Calculated properties

Compound, Symmetry, Case, Theory, Remark, Result
cubic Y2O3, -, "silicon dopant on an yttrium site next to the hydrogen interstitial, charge +1, spin 1/2, on the Y site with 6 O at a mean 2.28 Å, about C1 symmetry, nucleus: Y with 6 O at 2.22 to 2.34 Å, 3.57 Å from the atom with the most spin", PBEsol on HSE06 geometries, this charge is never the stable one; the isotropic part lacks core polarization, ⁸⁹Y Fermi contact coupling a_iso -9.92 MHz; anisotropic ⁸⁹Y hyperfine parameter b (A∥ = a + 2b) -0.69 MHz
amorphous oxide with a metal composition of In:Ga:Zn = 5:1:6, -, "O atom (bonded to 2 In and 2 Zn; 2.77 Å from the defect) at interstitial H (charge +1; as a hydroxyl; nearest metals Ga at 2.6 Å, In at 2.7 Å, In at 2.8 Å, In at 2.9 Å and Zn at 3.3 Å)", LAK on r²SCAN geometries, such values missed their lab check; a learned potential made the glass, nuclear quadrupole coupling constant C_Q of ¹⁷O 5.34 MHz
amorphous ZrO2 on amorphous Al2O3, -, O atom (bonded to 3 Zr at 1.98 to 2.24 Å; 0.8 Å from the defect's centre; 1.5 Å into the amorphous ZrO2 from the interface) at an O vacancy (charge +2; 1.9 Å into the amorphous ZrO2 from the interface) in a stack, PBEsol ΔSCF on HSE06 geometries, atoms' shifts narrowly missed their lab check; one small model of the interface; includes a wider rearrangement of the stack; atoms move off their sites; the defect has rebonded away from its first site, O 1s BE shift vs. the same atom without the defect 0.68 eV; initial-state O 1s binding energy shift relative to the same atom in the defect-free structure 0.56 eV; final-state contribution to the O 1s core-level shift relative to the same atom without the defect 0.12 eV
"Ge(100)-(2×1), with one OH and one H on each dimer, and every OH on the same side of the row", -, "band of the Ge-O stretch of OH bonded to Ge (2 modes per cell) at the reacting site after the step O-H* + HfCl4 → O-HfCl3* + HCl, 1.3 nm² cell", DFT-PBEsol, not checked against measurements; the product may have lower forms, out-of-plane IR intensity per cell 24 km/mol
4H-SiC, P63mc, "interstitial As, 4H polytype, charge +5, no free-carrier scattering, 1e20 defects/cm³", PBEsol (partly with r²SCAN force constants) + T-matrix and Boltzmann transport, "the same calculation in r2SCAN missed its lab check on dopants that give free carriers; the defect's scattering is probably a little low; from a small supercell, whose images affect the defect strongly", defect contribution to the mean phonon scattering rate at 2 THz 0.72 ns⁻¹; defect contribution to the mean phonon scattering rate at 3 THz 4.0 ns⁻¹; defect contribution to the mean phonon scattering rate at 4 THz 16 ns⁻¹; defect contribution to the mean phonon scattering rate at 6 THz 220 ns⁻¹; defect contribution to the mean phonon scattering rate at 8 THz 250 ns⁻¹; defect contribution to the mean phonon scattering rate at 12 THz 250 ns⁻¹
S on N's site with added H near the interface of Al2O3 on GaN(0001), -, "Ga-face GaN(0001)/Al2O3, interface no. 1, 4.1 Å on the GaN side", DFT-HSE06, one site in one model; one charge is only metastable; its depth differs with its charge; this method missed its lab check, +2/+1 trap level above the GaN valence band edge 4.06 eV
Ge–O bond cleavage of the Ge(GeH3)2(OH)–OGeH3 cluster (native GeOx model) by H3PO4 in water, -, "3 additional explicit water molecules, 1 M etchant, associative mechanism", ωB97M-V/C-PCM//B3LYP-D4, this method missed its lab check, "product-complex free energy at 25 °C, referenced to the free reactants 2.0 kJ/mol"
SiO2/Si(111) interface, -, Si atom (bonded to 4 O at 1.59 to 1.75 Å; 2.3 Å from the defect's centre; 1.8 Å into the amorphous SiO2 from the interface) at interstitial H (charge +1; 1.4 Å into the amorphous SiO2 from the interface) in a stack, PBEsol ΔSCF on HSE06 geometries, atoms' shifts narrowly missed their lab check; one small model of the interface; the frozen core made Si's shifts 12% too large in test molecules, Si 2p BE shift vs. the same atom without the defect 1.29 eV; initial-state Si 2p binding energy shift relative to the same atom in the defect-free structure 1.31 eV; final-state contribution to the Si 2p core-level shift relative to the same atom without the defect -0.02 eV
hexagonal GaN, -, "beryllium dopant on a gallium site next to the fluorine interstitial, charge -1, Cs symmetry, local vibrational mode: the 4th highest of 7, in a phonon gap", DFT-r2SCAN, -, proportion of the vibrational mode's kinetic energy localised on the beryllium of the defect 0.32; squared amplitude of the normalised mass-weighted eigenvector on one N atom at a distance of 1.81 Å from the defect Be 0.18; squared amplitude of the normalised mass-weighted eigenvector on one N atom at a distance of 2.07 Å from the defect F 0.09; proportion of the vibrational mode's kinetic energy localised on the fluorine of the defect 0.08; squared amplitude of the normalised mass-weighted eigenvector on one N atom at a distance of 1.80 Å from the defect Be 0.07; squared amplitude of the normalised mass-weighted eigenvector on one N atom at a distance of 1.79 Å from the defect Be 0.04
La2O3 glass, -, "reaction La-O + HBr → La-Br + H-O of one molecule with one La-O bond, one representative 2.41 Å bond, the attacked lanthanum having 6 O neighbours and the leaving O having 4 La neighbours at 95°, 98° and 110° from the bond, in the reacted configuration", r²SCAN+rVV10, a learned potential made the glass; other bonds change too; the molecule falls apart with no barrier; the attacked bond doesn't fully break, Bader charge on La at the site of attack 2.06 e; AIM charge on the departing oxygen atom -1.35 e; Bader charge of the bromine from the molecule -0.70 e; Bader effective charge of the H atom that undergoes transfer 0.56 e
cubic GaAs, -, "sulfur dopant on an arsenic site next to a tin dopant on a gallium site, charge 0, atom: Sn with 3 As at 2.68 to 2.69 Å and 1 S at 3.13 Å, part of the defect", PBEsol ΔSCF on r²SCAN geometries, "such values missed their lab check, which had only other elements; one k-point can split like atoms by about 0.3 eV", Sn 3d XPS chemical shift vs. Sn on the Ga site (q = +1) -1.18 eV
monoclinic Ga2O3, -, "fluorine dopant on an oxygen site next to a lithium dopant on a gallium site, charge +2, spin 3/2, on the Ga site with 4 O at a mean 1.84 Å and the O site with 4 Ga at a mean 2.01 Å, about Cs symmetry, nucleus: O with 3 Ga at 1.86 to 1.97 Å, 4.91 Å from the atom with the most spin, mean of 2 alike", r²SCAN on HSE06 geometries, the ground state is unsure; in a test radical the isotropic part was over 25% off the all-electron value, "isotropic hyperfine parameter a for ¹⁷O -14.6 MHz; axial component of the ¹⁷O hyperfine tensor, (A∥ − A_iso)/2 -9.49 MHz"
sigma-5 (210)[001] symmetric tilt grain boundary in fcc Rh with Cr impurity, -, "most favorable segregation site, 1 solute per 0.81 nm²", DFT-r2SCAN, -, shortest Cr-Rh distance from the solute 2.28 angstrom; q_Bader of the Cr solute 0.98 e; Hirshfeld-partitioned magnetic moment of solute Cr 2.15 μB; V_Voronoi of the Cr solute 13.6 Å^3
W2C, P-31m, "Na migration by the vacancy mechanism, on W's site, paired with a vacancy of W", optB86b-vdW on r²SCAN geometries, not checked against measurements, solute–vacancy binding enthalpy at 0 K (positive when the pair is bound) 0.41 eV
gaseous TeMe2, -, name: dimethyltellurium, G0W0@ωB97X-D3(BJ)//ωB97X-D3(BJ), -, "ionization energy of occupied level 1, counted from the highest, degenerate levels grouped 7.7 eV"
β-Ga2O3 (C2/m) with Re on 4.17% of the Ga sites (1.6×10²¹ cm⁻³), -, "periodic array of neutral dopants, site beside 6 O, at the undoped r2SCAN lattice, site symmetry m, no spin-orbit coupling", DFT-r2SCAN, "not checked against measurements; dopant states pin the Fermi level, so the carrier count is an estimate", "mean energy of the second-lowest minority-spin rhenium d level in the conduction band above the valence band maximum 4.79 eV; lower edge of the second-lowest minority-spin Re d band in the conduction band relative to the VBM 4.61 eV; E_max of the second-lowest minority-spin Re d level in the CB, referenced to the valence band maximum 5.01 eV; occupancy of the second-lowest spin-minority Re d band inside the conduction band 0.0 %; localisation on Re of the next-to-lowest minority-spin Re d level in the conduction band 73 %"
"SiO2(101) (α-cristobalite, 4.9 single silanols/nm²)", -, "reaction La-O-H* + Sn(NMe2)4 → La-O-Sn(NMe2)3* + HNMe2 (next cycle's ligand exchange; following O-H* + LaCp3 → O-La(C5H5)2* + CpH and then O-La(C5H5)2* + H2O → O-La(C5H5)(OH)* + CpH and then O-La(C5H5)(OH)* + H2O → O-La(OH)2* + CpH; the grafted La is bonded to two O and two OH of the surface), slab area 1.63 nm² per cell", rev-vdW-DF2//r²SCAN+rVV10, not checked against measurements; the reference surface relaxed to a lower form; the starting fragment isn't quite the equation's, "ΔE_ads of the pre-reaction complex (negative when bound) -1.75 eV; net energy change from isolated reactants to isolated products -1.22 eV; reaction energy ΔEr before product desorption, referenced to the separated reactants -1.99 eV; desorption energy of the gaseous byproduct 0.78 eV"
the reaction SiCl4* → SiCl3* + Cl* on Si-terminated C54-TiSi2(111) precovered with 13.2 F per nm², -, 1.36 nm² cell, r²SCAN+rVV10//rev-vdW-DF2, "the same calculation in rev-vdW-DF2 missed its lab check on clean surfaces' barriers; the surface itself rearranges; the layer rearranges into a lower form than its reference; the layer has a lower arrangement that the search missed; the barrier may be too high, as the path starts above the reactants' lowest state; counts from the reactant's rearranged layer; the top may be too high, as its layer is in a higher form than the reactant's; the search may have missed a lower arrangement of the layer; may include a further rebuilding of the surface; the layer is metastable", Ea from the adsorbed reactant 2.87 eV
(110)-oriented molybdenum with 7.2 × 10¹⁴ nitrogen atoms/cm² added to its bare surface, -, "recoil ejection of MoN from the surface, outward normal recoil on the MoN moiety as a whole, bridging ligands shared with neighbours included, surface coordination 10 Mo-Mo/1 Mo-N/2 N-Mo, Mo 1.01 Å down from the highest atom, 0.84 nm² surface cell, 0 K", r²SCAN molecular dynamics, not checked against measurements, "estimated residual outward kinetic energy of Mo after escape, for a recoil energy of 16.71 eV 2.35 eV"
gaseous toluene, -, -, binary-encounter-Bethe (BEB) theory on G0W0 levels//ωB97X-D3(BJ), not checked against measurements, electron energy E_max at peak ionization cross section 72 eV
[AsO2(C2O4)]3− in water, -, "trigonal pyramidal, singlet, ligand bound by 1 carboxyl O; ligand, in any protonation state: oxalate", ωB97M-V/SMD//B3LYP-D4 with no outer waters, -, WBI of the As–O bond to the ligand's carboxyl group 0.26; smallest As–O(oxo) WBI 1.12; largest As=O Wiberg bond index 1.13
wurtzite ZnO, -, "silver dopant on a zinc site next to a sulfur dopant on an oxygen site, charge 0, nearly C3v symmetry, local vibrational mode: the highest of 3, mainly a stretch of Ag-S, in a phonon gap", HSE06 at r²SCAN's lattice, "its lab check passed, but had no case like this", mode frequency (harmonic) 361 1/cm
chd adsorbed on Ru(0001) precovered with 1.9 chd per nm², -, "1.59 nm² cell, chd: 1,3-cyclohexadiene", optB88-vdW//rev-vdW-DF2, the same calculation in rev-vdW-DF2 missed its lab check on clean surfaces; the clean surface's cell may differ in width, adsorption energy relative to that on the clean surface (positive = destabilized) 0.40 eV
β-Si3N4(0001) with 6.0 NH2 and 6.0 NH per nm², -, "reaction N-H* + VCl4 → N-VCl3* + HCl (first ligand exchange), 1.50 nm² cell", rev-vdW-DF2//r²SCAN+rVV10, not checked against measurements, adsorption energy of the reactant before it reacts (negative values mean binding) -0.81 eV